According to DFT-r2SCAN, brownmillerite Sr2In2O5 (Ima2) has a phonon free energy Fph(50 K) of 50 meV per atom, a phonon free energy Fph(100 K) of 48 meV per atom, a phonon free energy Fph(200 K) of 34 meV per atom, a phonon free energy Fph(298 K) of 12 meV per atom, a phonon free energy Fph(600 K) of -95 meV per atom and a phonon free energy Fph(1000 K) of -295 meV per atom.
According to r2SCAN+rVV10, monoclinic InAlS2 (C2/m) has a phonon free energy Fph(50 K) of 38 meV per atom, a phonon free energy Fph(100 K) of 33 meV per atom, a phonon free energy Fph(200 K) of 12 meV per atom, a phonon free energy Fph(298 K) of -19 meV per atom, a phonon free energy Fph(600 K) of -153 meV per atom and a phonon free energy Fph(1000 K) of -390 meV per atom.
At the DFT-r2SCAN level, tetragonal Be2GeSiP4 (I-4) shows a phonon free energy Fph(50 K) of 67 meV per atom, a phonon free energy Fph(100 K) of 66 meV per atom, a phonon free energy Fph(200 K) of 58 meV per atom, a phonon free energy Fph(298 K) of 44 meV per atom, a phonon free energy Fph(600 K) of -37 meV per atom and a phonon free energy Fph(1000 K) of -200 meV per atom.
At the DFT-r2SCAN level, B20 PtAl (P2_13) shows a phonon free energy Fph(50 K) of 37 meV per atom, a phonon free energy Fph(100 K) of 33 meV per atom, a phonon free energy Fph(200 K) of 16 meV per atom, a phonon free energy Fph(298 K) of -11 meV per atom, a phonon free energy Fph(600 K) of -137 meV per atom and a phonon free energy Fph(1000 K) of -363 meV per atom.
At the DFT-r2SCAN level, RuOF (P42/m) shows a phonon free energy Fph(50 K) of 67 meV per atom, a phonon free energy Fph(100 K) of 65 meV per atom, a phonon free energy Fph(200 K) of 57 meV per atom, a phonon free energy Fph(298 K) of 42 meV per atom, a phonon free energy Fph(600 K) of -42 meV per atom and a phonon free energy Fph(1000 K) of -208 meV per atom.
At the DFT-r2SCAN level, monoclinic NaSbO2 (C2/c) shows a phonon free energy Fph(50 K) of 50 meV per atom, a phonon free energy Fph(100 K) of 46 meV per atom, a phonon free energy Fph(200 K) of 30 meV per atom, a phonon free energy Fph(298 K) of 5 meV per atom, a phonon free energy Fph(600 K) of -109 meV per atom and a phonon free energy Fph(1000 K) of -319 meV per atom.
At the DFT-r2SCAN level, monoclinic HgS2O7 (P2_1/c) shows a phonon free energy Fph(50 K) of 90 meV per atom, a phonon free energy Fph(100 K) of 87 meV per atom, a phonon free energy Fph(200 K) of 74 meV per atom, a phonon free energy Fph(298 K) of 55 meV per atom, a phonon free energy Fph(600 K) of -35 meV per atom and a phonon free energy Fph(1000 K) of -206 meV per atom.
According to r2SCAN+rVV10, tetragonal BaS2 (I4/mcm) has a phonon free energy Fph(50 K) of 31 meV per atom, a phonon free energy Fph(100 K) of 26 meV per atom, a phonon free energy Fph(200 K) of 4 meV per atom, a phonon free energy Fph(298 K) of -28 meV per atom, a phonon free energy Fph(600 K) of -170 meV per atom and a phonon free energy Fph(1000 K) of -417 meV per atom.